{"formula": "Sb substituting for Si at the (011) twin boundary in MnP-type NiSi", "case": "one solute atom per 0.66 nm²", "xc": "r2SCAN", "remark": "not checked against measurements", "lowest segregation energy, referenced to a substitutional site in bulk NiSi (negative values favour segregation) [eV]": -0.24}